First-principles data

1. Bi2FeAlO6 in R-3, -1% biaxial strain in the (0001) plane: GGA-PBE strain normal to the (0001) plane 0.498 %
2. trigonal YGe2SbTe5 in P3m1, +0.75% biaxial strain in the (0001) plane: rev-vdW-DF2 strain normal to the (0001) plane -0.593 %
3. trigonal WVS2Se2 in P3m1, +1.2% biaxial strain in the (0001) plane: rev-vdW-DF2 strain normal to the (0001) plane -0.500 %
4. beta-trisilicon tetranitride, -0.5% biaxial strain in the (0001) plane: GGA-PBEsol strain normal to the (0001) plane 0.219 %
5. trigonal ordered Cd0.5Zn0.5O in P3m1, +3% biaxial strain in the (0001) plane: r²SCAN strain normal to the (0001) plane -3.268 %
6. LaLuY2O6 in P3m1, -2.25% biaxial strain in the (0001) plane: GGA-PBE strain normal to the (0001) plane 2.586 %
7. rhombohedral Sb2Se2Te in R-3m, -1% biaxial strain in the (0001) plane: PBE+D3(BJ) strain normal to the (0001) plane 1.104 %
8. rhombohedral ScGa2AlO6 in R3, -2.25% biaxial strain in the (0001) plane: GGA-PBEsol strain normal to the (0001) plane 1.817 %
9. rhombohedral ordered PbS0.5Se0.5 in R-3m, +1.5% biaxial strain in the (0001) plane: GGA-PBE strain normal to the (0001) plane -1.506 %
10. 10H-zinc monosulfide, -1.6% biaxial strain in the (0001) plane: r²SCAN strain normal to the (0001) plane 1.010 %
11. rhombohedral LaBiFe2O6 in R3, -2% biaxial strain in the (0001) plane: GGA-PBE strain normal to the (0001) plane 1.833 %
12. PbSiAs2 in R3m, +0.75% biaxial strain in the (0001) plane: PBE+D3(BJ) strain normal to the (0001) plane -0.177 %